Computed values

amorphous mixed oxide of indium, gallium and zinc in the atomic proportions 1:4:1, In atom (bonded to 5 O; 3.98 Å from the defect) at interstitial H (charge -1; as H on metal; nearest metals In at 1.9 Å, Ga at 1.9 Å, Zn at 2.6 Å, Ga at 2.8 Å and Zn at 3.1 Å) | HSE06 on r2SCAN geometries (remark: such values missed their lab check, which had only other elements; a learned potential made the glass; usually not the lowest form at this charge; includes a lasting rearrangement of the glass) | QCC C_Q for In-115: 133 MHz
α-cristobalite SiO2(101) surface with 4.9 single silanol groups per nm², band of the bend of OH bonded to Hf (mixed with the Hf-O stretch of OH bonded to Hf; torsion of OH bonded to Si; one mode per cell) at the reacting site after the step Hf-O-H* + InMe3 → Hf-O-InMe2* + CH4 (earlier: HfCl4 binds at O-H and loses Cl as HCl, then H2O replaces the grafted group's Cl with OH, releasing HCl (three times)), simulation cell of 1.6 nm² | PBEsol (remark: not checked against measurements; noisy force constants; the product may have lower forms; rough, from few k-points) | in-plane IR intensity per cell (x + y): 210 km/mol
(0001) Al0.25Ga0.75N capped with Al2O3, Al atom (bonded to 4 O at 1.77 to 1.88 Å; 2.0 Å from the defect's centre; 2.8 Å into the amorphous Al2O3 from the interface at the Ga face (0001) of Al0.25Ga0.75N) at an O vacancy (charge +1; spin moment 1 μB; 3.0 Å into the amorphous Al2O3 from the interface at the Ga face (0001) of Al0.25Ga0.75N) in a stack | PBEsol ΔSCF on HSE06 geometries (remark: atoms' shifts narrowly missed their lab check; one small model of the interface; the glass has partly ordered; the frozen core made Al's shifts 12% off in test molecules; includes this model's interface dipole) | Al 2p ΔBE (initial-state part, ref. mean BE inside Al0.25Ga0.75N without the defect): 0.53 eV | screening contribution to the Al 2p core-level shift, referenced to the average inside the Al0.25Ga0.75N without the defect: 0.20 eV
β-Si3N4(10-10) with 4.5 NH2 and 4.5 NH per nm², after replacing 4.5 NH2 per nm² by Br, reaction NH2(surface) + 1/2 Br2(g) → Br(surface) + 1/2 N2(g) + H2(g), 1.32 nm² cell | HSE06//r2SCAN+rVV10 (remark: not checked against measurements) | mean energy of reaction for building up this coverage from zero: 0.59 eV
activated complex in the gas-phase protolytic reaction between SiHClI2 and HCl that yields SiCl2I2 and H2, on the singlet potential energy surface | ωB97X-D3(BJ) | H–H bond-forming distance: 0.93 Å | MBO of the forming H–H bond: 0.42
Al-site-doped AlSb (F-43m) with 5.4×10²⁰ Mg atoms per cm³ (3.12% of that sublattice), periodic dopant array, charge state q = 0, cell fixed to the undoped r2SCAN+rVV10 lattice, no SOC | r2SCAN (remark: the same calculation in HSE06 missed its lab check) | calculated E_g(charged) − E_g(neutral) for the undoped host with as many holes in jellium: 0.017 eV | optical mass of the pristine host at the same hole density with compensating jellium: 0.419 m_0 | unscreened ħω_p (undoped host, same hole concentration in jellium): 1.33 eV
hydroxylated monoclinic ZrO2(-111), with 4.5 bridging OH per nm², C atom (in C6H16HfN2; bonded to 3 H and N; one of 2 alike) of the adsorbed product of the step O-H* + O-Hf(NEtMe)3* → (O)2Hf(NEtMe)2* + HNEtMe (earlier: Hf(NEtMe)4 binds at O-H and loses NEtMe as HNEtMe), coverage 0.75 per nm² | HSE06 ΔSCF on r2SCAN+rVV10 geometries (remark: not checked against measurements; the product may have lower forms) | carbon 1s core-electron binding-energy shift relative to C bonded to 3 H and N in gaseous Hf(NEtMe)4, averaged over 4 such atoms: -0.82 eV
zinc-blende CdTe [F-43m], vacancy of Te next to interstitial H, charge +1, C2v symmetry, local vibrational mode: the 2nd highest of 3, a bend or wag of H across its bonds to Cd and Cd | RPBE at r2SCAN's lattice | harmonic frequency calculated in the 64-atom host supercell with one k-point: 677 cm⁻¹
MoCl5* + H* → MoCl4* + HCl* on Mo(321) predosed to 10.8 H per nm², A = 1.11 nm² | rev-vdW-DF2 (remark: this method missed its lab check on clean surfaces' barriers; it may split as it lands; the barrier may be far too high, as the path may not begin at the reactant's lowest pose; the layer rearranges into a higher form than its reference, and a lower one may exist; the path's real top is probably higher; only an estimate, as no saddle converged) | barrier height from the separately adsorbed reactants: 2.10 eV
ordered Hf0.5Zr0.5O2 [Pc], La(Hf)-Y(Zr) complex, 0 charge state, polar o-phase, Hf and Zr ordered on alternate (001) planes | r2SCAN | Bader effective charge of an individual Hf atom at a distance of 3.0 Å from the defect center: 2.62 e | average net Bader charge of 2 oxygen atoms at a distance of 3.2 Å from the defect centre: -1.35 e | Bader effective charge of an individual O atom at a distance of 3.3 Å from the defect center: -0.74 e | Bader effective charge of an individual O atom at a distance of 3.5 Å from the defect center: -1.33 e | Bader effective charge of an individual O atom at a distance of 3.9 Å from the defect center: -1.34 e | average net Bader charge of 2 oxygen atoms at a distance of 4.0 Å from the defect centre: -1.35 e
Ge(100)-(2×1):H,SH (one of each per dimer, SH at the same end of every dimer in a row), band of the bend of SH bonded to Ge and Hf (the lower in wavenumber of 2 such; one mode per cell) at the reacting site after the step S-H* + HfCl4 → S-HfCl3* + HCl, simulation cell of 1.3 nm² | r2SCAN+rVV10 (remark: not checked against measurements; the product may have lower forms) | surface-normal component of the infrared intensity per cell: 0.1 km/mol
single C atom on free-standing graphene with a 5-7-7-5 (Stone-Wales) defect | HSE06-D3(BJ) on r2SCAN+rVV10 geometries (remark: r2SCAN+rVV10 missed the one such barrier measured; bonds of the sheet break open; a trap on the path costs more to leave; only between two bound sites, not for getting free; leaving the opening costs more; changing places with one of the sheet's atoms may be far easier; partly strain, at r2SCAN+rVV10's lattice constant) | penetration barrier through the sheet from the landing site: 0.33 eV
cod adsorbed on Al/Cu-terminated θ-CuAl2(101), cod: 1,5-cyclooctadiene | detailed balance with unit sticking on optB88-vdW//rev-vdW-DF2 (remark: the same calculation in rev-vdW-DF2 missed its lab check on binding energies) | log₁₀ of the desorption rate coefficient in s⁻¹ at 200 °C: 8.7 | log₁₀ of the desorption rate coefficient in s⁻¹ at 300 °C: 10.0 | log₁₀ of the desorption rate coefficient in s⁻¹ at 400 °C: 10.9
intergranular ruthenium diffusion along the Σ3(111)[1-10] symmetrical tilt boundary in fcc copper | PBEsol (remark: the same calculation in r2SCAN missed its lab check) | energy change on segregation from the lowest-energy site in bulk Cu (negative if energetically favourable): 0.03 eV
diffusion of Sc along the Rh(111)–α-Al2O3(0001) coincidence boundary, Al2O3 being Al-terminated, domain-matched at 3:1 surface unit cells, 30° twist, Al2O3 carrying strains of -2.2% and -2.2% | RPBE (remark: the same calculation in r2SCAN missed its lab check; an idealized interface; the cell's two interfaces act on each other across the thin layer) | energy change on segregation from the lowest-energy site in bulk Rh (negative if energetically favourable): -1.36 eV
second transition state in the aqueous cleavage of the Si-O bond of Si(OH)3-OC(O)CH3 (a cluster model of deposited SiO2) by water (helped by H3PO4), 3 further explicit waters, etchant at 1 mol/L, associative path; at this point: H transfer | ωB97M-V/SMD//B3LYP-D4 | bond order (Wiberg) of the Si–O linkage to the departing fragment: 0.45 | central Si atomic charge (IAO): 1.88 e | leaving O atom charge (IAO): -0.64 e
addition of one C5H7O2⁻ ligand to [Ni(C5H7O2)(H2O)4]⁺ in water to form neutral [Ni(C5H7O2)2(H2O)2] with loss of 2 H2O, ligand, in any protonation state: acetylacetonate | LC-ωPBE-D3(BJ)/SMD//B3LYP-D4 with no outer waters (remark: the same calculation in ωB97M-V/SMD missed its lab check; the method's mean absolute error on like measurements is 10.4 log units) | binding constant expressed as log10 K at 25 °C: 12.2
wurtzite GaN, Fe(Ga)-Mg(Ga) complex, charge 0, spin 2, about Cs symmetry, nucleus: Ga with 4 N at 1.94 to 1.97 Å, 3.2 Å from the atom with the most spin, mean of 2 alike | DD-PBE0 on HSE06 geometries (remark: the isotropic part lacks core polarization) | isotropic hyperfine parameter a(⁶⁹Ga): 11.2 MHz | ⁶⁹Ga anisotropic hyperfine parameter b (A∥ = a + 2b): 1.24 MHz
amorphous Ga-Zn-O with Ga:Zn = 1:5, H atom (neighbours Zn at 1.54 Å (which has 3 O), Zn at 2.02 Å (4 O); nearest O at 2.48 and 2.58 Å) at interstitial H (charge -1; as H on metal; nearest metals Zn at 1.5 Å, Zn at 2.0 Å, Zn at 2.7 Å, Zn at 2.8 Å and Zn at 3.0 Å) | HSE06 on r2SCAN geometries (remark: such values missed their lab check, which had only other elements; a learned potential made the glass; usually not the lowest form at this charge) | ²H NMR quadrupolar coupling parameter C_Q: 0.082 MHz | asymmetry parameter of the nuclear quadrupole interaction: 0.02
NH3 adsorbed on Ru(0001) precovered with 1.3 hfac per nm², 1.59 nm² cell, hfac: hexafluoroacetylacetonate | optB88-vdW//rev-vdW-DF2 (remark: the same calculation in rev-vdW-DF2 missed its lab check on clean surfaces) | E_ads (negative if bound): -1.65 eV
chlorinated monoclinic HfO2(-111) surface at a Cl coverage of 9.2 nm⁻², ligand transfer Cl* + HI → I* + HCl, which hands I to a top Hf atom (originally bonded to 4 O and 3 Cl), cell area 1.31 nm² | rev-vdW-DF2//r2SCAN+rVV10 (remark: r2SCAN+rVV10 missed its lab check on barriers; a far lower form of the product probably exists; a lower path may exist; includes the strain of a crowded layer; the saddle may be that of another motion) | backward barrier from the adsorbed product state: 0.31 eV
bare hexagonal La2O3(0001), etch step SF4(g) → F (on 3 La) + SF3 (on 2 La and 1 O), with the surface's La-O formed (SF4 breaking its S-F bond), in-plane cell area of 1.20 nm² | r2SCAN+rVV10 | position of the slab's highest filled level prior to reaction, with the vacuum level set to zero: -5.80 eV | lowest unoccupied orbital energy of the initial slab on the absolute vacuum scale: -1.34 eV | out-of-plane dipole change per cell with the reaction products still adsorbed (relative to the surface before reaction, positive outwards): -0.58 e Å
(001)-oriented anatase TiO2 after surface hydroxylation (4.7 × 10¹⁴ terminal OH groups/cm²), C atom (bonded to 3 H and C) of intact adsorbed Si(nPr)Cl3, areal coverage of 0.78 per square nanometer | PBEsol ΔSCF on r2SCAN+rVV10 geometries (remark: its lab check passed, but had no case like this; the real surface's full reconstruction is left out) | C 1s binding energy (referenced to the vacuum level of the adsorbate-free surface, calibrated to one measured line): 289.76 eV
S-covered TiN(100) at a coverage of 8.4 S atoms/nm², starting from the clean surface, removal of one surface atom as Ti(g), cell area 0.71 nm² | r2SCAN+rVV10 (remark: not checked against measurements; a rebuilt layer, which a real surface needn't reach; an upper bound; the slab may be too thin) | removal energy of the most easily removed site found, with surface species providing any ligands: 8.93 eV
Ir [Fm-3m], Ti randomly substituted for Ir, 5.8 defects per 100 lattice sites | PBEsol | density of states at the Fermi level: 0.86 states/(eV atom)
O on C's site with added H near the interface of SiO2 on 4H-SiC(11-20), 2.5 Å into the 4H-SiC from interface 1 | HSE06 (remark: one site in one model; not checked against measurements) | ΔE_r for passivation at E_F = (E_c + E_v)/2 of 4H-SiC (atoms exchanged with H2 molecules, negative = exothermic): -0.68 eV
bixbyite In2O3 [Ia-3], Ga on In's site next to Mg on In's site, charge 0, spin 1/2, on the In site with 6 O at a mean 2.18 Å and the In site with 6 O at a mean 2.19 Å, about C1 symmetry, nucleus: O with 1 Mg at 2.09 Å and 3 In at 2.18 to 2.29 Å, 2.58 Å from the atom with the most spin | HSE06 (remark: a lower, rearranged state exists) | p-projected spin magnetization within the atom's PAW sphere: 0.128 electrons
amorphous In-Ga oxide (In:Ga = 2:1), O atom (neighbours Ga at 1.88 Å (which has 4 O), In at 2.06 Å (4 O), In at 2.08 Å (5 O); 2.71 Å from the defect) at an O vacancy holding one H (charge +1; as H on metal; the missing O was bonded to 4 In; nearest metals In at 2.2 Å, In at 2.2 Å, In at 2.5 Å, In at 2.6 Å and Ga at 3.6 Å) | LAK on r2SCAN geometries (remark: such values missed their lab check; a learned potential made the glass) | ¹⁷O NMR quadrupolar coupling parameter C_Q: 5.55 MHz | asymmetry parameter of the nuclear quadrupole interaction: 0.45
Al(N(CH3)2)2 adsorbed on a (10-11)-oriented, aluminum-terminated Ni2Al3 substrate | rev-vdW-DF2 (remark: this method missed its lab check) | reaction energy to form it from solid aluminum and gaseous CH4, NH3 and H2: 1.21 eV
uncovered (111) face of CoSi2 with a terminal silicon–cobalt–silicon trilayer, N atom (bonded to 2 N, and to Co of the surface) of intact adsorbed benzotriazole, areal coverage of 0.91 per square nanometer | r2SCAN on r2SCAN+rVV10 geometries | ground-state partial charge on N from Bader analysis: -0.18 e | Bader charge on N in the core-hole state, including the charge of the hole: -0.52 e | number of electrons gained by the adsorbate on core-hole formation from Bader analysis, which overestimates the charge transfer: 1.08
AlN(0001), with three F for every four top Al atoms, surface Al atom (bonded to 3 N; 2.1 Å below the adsorbate-free surface's top heavy atom) beside reacted GaMe3 (split into C2H6Ga (on Al and F) and CH3 (on Al)), coverage 1.00 per nm² | r2SCAN ΔSCF on r2SCAN+rVV10 geometries (remark: its lab check passed, but had no case like this; the slab has an unscreened polarization field; other products may be lower) | relaxation contribution to the Al 2p3/2 chemical shift with respect to the substrate peak: 0.19 eV
amorphous In-Zn-O with In:Zn = 1:3, Zn atom (bonded to 4 O; 3.67 Å from the defect) at an O vacancy (charge 0; the missing O was bonded to 2 In and 2 Zn; nearest metals Zn at 1.8 Å, In at 2.2 Å, In at 2.2 Å, Zn at 2.4 Å and Zn at 3.1 Å) | r2SCAN (remark: not checked against measurements; a learned potential made the glass; it may ionize in a larger cell; with the core hole its sign may differ) | initial-state Zn 1s binding energy relative to the average for zinc in the defect-free film: 0.00 eV | change in the atom's initial-state Zn 1s binding energy on introducing the defect: 0.07 eV